Simulation summary

CaSb₂O₆ (space group C2/m, #12); r2SCAN meta-GGA; static dielectric constant ε0: 9.7
baddeleyite-type NbNO, +1.5% equibiaxial strain in (010), other strain components zero; r²SCAN+D3(BJ); static dielectric constant ε0: 30.3
Ga2S3 (space group I41md); r2SCAN meta-GGA; static dielectric constant ε0: 7.2; vs lab value: Ga2S3 (γ, F-43m): static permittivity = 7.5 (298 K, infrared reflectivity)
BaRaZrSnO₆ (space group F4̄3m, #216); DFT (PBEsol); static dielectric constant ε0: 26.2
SrCu2O2 (space group I41/amd), +2% uniaxial strain along [001], other dimensions held; r2SCAN meta-GGA; static dielectric constant ε0: 13.2
CsGaPH (space group P3m1, #156); DFT (PBEsol); static dielectric constant ε0: 11.5
NaSr2CsCl6 (space group R3), on the lattice of NaSr2TlCl6; r2SCAN meta-GGA; static dielectric constant ε0: 6.5
Rb₂AcLaSe₄ (space group P2/m, #10), using the K₂AcLaSe₄ cell parameters; r2SCAN meta-GGA; static dielectric constant ε0: 10.6
SrOF (space group C2/m); r²SCAN+D3(BJ); static dielectric constant ε0: 7.1
Ca₂SnF₈ (space group C2/m, #12), sheared by +1.5% between the [010] and [001] axes; r2SCAN meta-GGA; static dielectric constant ε0: 7.1
CsZnAs (space group C2/m, #12), 4 GPa; DFT (PBEsol) (remark: doubtful); static dielectric constant ε0: 11.5
Li2PbS3 (space group Imm2), on the lattice of Li2SnS3; DFT (PBEsol) (remark: doubtful); static dielectric constant ε0: 10.1
Sr₂Nb₂O₇ (space group C2/m, #12); DFT (PBEsol); static dielectric constant ε0: 11.9; vs lab value: Sr2Nb2O7 (Cmc21): static permittivity = 48 (at 10 kHz)
BaSr2ZnSi2O8 (space group P-3m1), -2.25% biaxial strain in the (11-20) plane, other dimensions held; r2SCAN meta-GGA; static dielectric constant ε0: 15.6
palmierite-type Ba₃V₂O₈, 4 GPa; r2SCAN meta-GGA; static dielectric constant ε0: 16.1; vs lab value: Ba3V2O8 (R-3m) at ambient pressure: static permittivity = 11 (ceramic, microwave frequency, sintered at 1600 C)
BaSrLa₂Se₆ (space group Cm, #8); r2SCAN meta-GGA; static dielectric constant ε0: 11.4
Na2MgSnSe4 (space group I-4); DFT (PBEsol); static dielectric constant ε0: 9.0
RbK₂H₂F (space group I4/mmm, #139), (001)-plane biaxial strain: +0.75%; r2SCAN meta-GGA; static dielectric constant ε0: 7.2
CsHBrI (space group Pm, #6); r2SCAN meta-GGA; static dielectric constant ε0: 6.5
B3 BeSe, 5 GPa; DFT (PBEsol); static dielectric constant ε0: 7.5
TaPO₅ (space group P4/nmm, #129); r2SCAN meta-GGA; static dielectric constant ε0: 11.5
Sc₂In₂AlN₅ (space group R3m, #160), using the Sc₂Ga₂AlN₅ cell parameters; r2SCAN meta-GGA; static dielectric constant ε0: 22.7
AgMgRhH₆ (space group F4̄3m, #216); DFT (PBEsol); static dielectric constant ε0: 17.0
Li2TlPO4 (space group I-42m); DFT (PBEsol); static dielectric constant ε0: 13.2
YNbS4 (space group I41/a); r2SCAN meta-GGA (remark: doubtful); static dielectric constant ε0: 22.0
BeZn₄Se₄Te (space group Imm2, #44); r2SCAN meta-GGA; static dielectric constant ε0: 9.6
ordered Sr₀.₂₅Ca₀.₇₅O (space group Pm3̄m, #221), (001)-plane biaxial strain: +2%; r²SCAN+D3(BJ)-ATM; static dielectric constant ε0: 21.8
ordered GaP₀.₂As₀.₈ (space group I4̄m2, #119); DFT (PBEsol) (remark: doubtful); static dielectric constant ε0: 15.2
CsVOBrCl₃ (space group P1, #1); r2SCAN meta-GGA (remark: doubtful); static dielectric constant ε0: 6.3
LaVO₄ (space group I4₁/a, #88), 1.5 GPa; r2SCAN meta-GGA; static dielectric constant ε0: 17.3
Be3Zn2S3Se2 (space group R3m); DFT (PBEsol); static dielectric constant ε0: 8.7
LaYCu₂O₄ (space group P3̄m1, #164); DFT (PBEsol); static dielectric constant ε0: 12.3